Computed values

Compound	Space group	Case	Theory	Theoretical band gap [eV]
half-Heusler CoNbSb	F-43m	on the lattice of CoZnSb	HSE06	0.00